compound  symmetry  functional  formation energy per atom [eV per atom]  lab value
matlockite (lead chloride fluoride)  -  r2SCAN+rVV10  -2.09  formation enthalpy -534.7 kJ/mol (298 K)
VO2 (vanadium(IV) oxide)  Im-3m, no. 229  r2SCAN+U  -2.31  V2O4 (P21/c): formation enthalpy -342 kcal/mol, or -2.47 eV/atom (298 K)
HfPtGa5  P4/mmm  r2SCAN  -0.43  -
NaAg2SbS3  Cc, no. 9  r2SCAN+rVV10  -0.42  -